Simulation summary

1. TiPtSi (Pnma): PET-OMAD-S (machine-learned potential) shear modulus (Hill average) 89.66 GPa, Young's modulus (Hill average) 231.9 GPa, Poisson's ratio (Hill average) 0.293, longitudinal speed of sound in a polycrystal 5.450 km/s, transverse speed of sound in a polycrystal 2.947 km/s, elastic Debye temperature 401.3 K
2. Ni2Ge (P63/mmc), biaxial ε∥ = +1%, (11-20) plane: PET-OMat-S (machine-learned potential) lowest optical phonon at the zone centre (negative if imaginary) 89.55 cm⁻¹
3. Ca2Cu3 (Immm): BEEF-vdW (remark: doubtful: it includes the strain energy of another functional's geometry) formation energy -0.14 eV/atom
4. Al3SbS4Se2 (Cm): r2SCAN meta-GGA formation energy -0.89 eV/atom
5. delafossite AgAlO2 (R-3m), at 12 GPa: GGA-PBEsol bulk modulus 224 GPa
6. Ti4Ru (R-3m): HISS volume 15.8 Å³/atom
7. Tl2PdHgCl6 (C2/m): PET-MAD-S 1.6 (machine-learned potential) shear modulus (Hill average) 6.30 GPa, Young's modulus (Hill average) 16.55 GPa, Poisson's ratio (Hill average) 0.314, longitudinal speed of sound in a polycrystal 2.090 km/s, transverse speed of sound in a polycrystal 1.088 km/s, elastic Debye temperature 118.0 K
8. chalcopyrite CuGaTe2 (I-42d), uniaxial strain ε = +1.5% along [001]: RS-DDH theoretical smallest direct gap 1.013 eV [lab value: unstrained CuGaTe2 (chalcopyrite, I-42d): band gap = 1.18 eV]